DFT results

rock-salt PbSe (Fm-3m) | GGA-PBE | calculated band gap: 0.43 eV [experiment: band gap = 0.27 eV (halite)]